[DFT-r2SCAN] C1 Ti1 (space group Fm-3m), Ar(i) defect, energetically most favorable site, Ar dislodges C and takes its place, 6 Ti and 4 C around Ar, host C moved off regular sites: nearest Ar–Ti separation = 2.35 Å, nearest Ar–C separation = 2.46 Å, Ar–vacancy distance (vacancy on the nearest ideal C site) = 0.19 Å